Simulation summary

When Ca3Cu2Zn2P4 [P-3m1] (-1.5% uniaxial strain along [0001]) is calculated with PET-MAD-S 1.6 (machine-learned potential), the softest optical mode frequency at q = 0 (negative if unstable) is 62.51 cm-1.